Hf3SnO8 (P-43m), neutral O vacancy (3-fold site), 24-atom cell by GGA-PBE => calculated widest gap near the Fermi level 2.316 eV, calculated gap between filled and empty levels 2.316 eV
FeCoNi (I4mm), Al substituting for Fe, 1 in 9 by PET-OMat-S (machine-learned potential) => substitution energy -0.99 eV
Ta2NbAl9 (C2/m) by PET-OMat-S (machine-learned potential) => lowest optical phonon at the zone centre (negative if imaginary) 111.2 cm⁻¹
α-lead fluoride by PET-MAD-S 1.6 (machine-learned potential) => energy of formation -2.59 eV per atom [measured: formation enthalpy -664 kJ/mol (orthorhombic)]
CaFe2P2 (I4/mmm), (100) surface, 3.8 Å film by GGA-PBEsol => density of states within about 0.2 eV of the Fermi level 0.886 states/eV per atom, spin polarisation near the Fermi level -52.77 %, largest spin moment on one atom 1.693 μB
(100)-oriented Co2PtAl surface (I4/mmm), 7.3 Å film by GGA-PBEsol => net moment 0.72 μB per atom
CuInSSe (R3m), neutral native copper interstitial, 28-atom cell, from the pure elements by GGA-PBE => defect formation energy 1.31 eV
(010)-oriented LiAgTa2Te6 surface (C2/m), 3.7 Å film by GGA-PBEsol => ionization potential 5.35 eV
ordered Cs0.5K0.5Cl (Cmcm) by PET-MAD-S 1.6 (machine-learned potential) => energy of formation -2.22 eV per atom
ordered SnAs0.75P0.25 (Pm-3m) by PBE+D3(BJ) => bulk modulus 72 GPa
B2CSe (R3m), 2D form, 2 layers by DFT-LDA (remark: doubtful) => electron affinity 3.58 eV
(110)-oriented chalcopyrite copper aluminum diselenide surface, 8.0 Å film by RPBE (remark: doubtful: it includes the strain energy of another functional's geometry) => surface energy 0.30 J/m²
(001)-oriented m-hafnium oxide surface, 5.2 Å film by GGA-PBE => surface energy 1.16 J/m²
ordered Sn0.5Ge0.5Se0.5Te0.5 (Pmc21), 2D form, 3 layers by PBE0@PBE => calculated smallest direct gap 1.855 eV
BN (boron nitride) (P-6m2), 2D form, 3 layers by revPBE => ionization potential 5.69 eV
Hf3SSe5 (Cm), sheet, 2 layers by PET-OMat-S+D3(BJ) (machine-learned potential) => cleavage energy 0.44 J/m²
(001)-oriented AgAsO2 surface (C2), 6.3 Å film by GGA-PBEsol => ionization potential 5.16 eV
HfZrS3Te (P3m1) by r2SCAN+D3(BJ) => lattice constant a 3.712 Å, lattice constant c 12.28 Å
ordered Cs0.75Rb0.25AsO2 (Pm) by GGA-PBEsol => volume 21.6 Å³ per atom
ReAg2Cl6 (R-3), cadmium-on-silver substitution, 12.5% Cd by rev-vdW-DF2 => calculated widest gap near the Fermi level 0.346 eV, calculated gap between filled and empty levels 0.000 eV
ZrTiP2Cl2 (Pmm2), sheet, 2 layers by r²SCAN => density of states within about 0.2 eV of the Fermi level 0.100 states/eV per atom
BaMg4Y (P-6m2) by PET-MAD-S 1.6 (machine-learned potential) => energy of formation -0.08 eV per atom
TiSi (titanium monosilicide), (010)-oriented film, about 8 Å thick, with Hf for the outermost Ti by GGA-PBE => mean distance to the nearest neighbour 2.640 Å, height between the outermost atoms 6.908 Å, distance from a replaced site to the nearest atom of the rest of the film 2.645 Å
(010)-oriented Fe3CoNi2 surface (C2/m), 7.2 Å film by GGA-PBE => density of states within about 0.2 eV of the Fermi level 1.099 states/eV per atom, spin polarisation near the Fermi level -65.29 %, largest spin moment on one atom 2.939 μB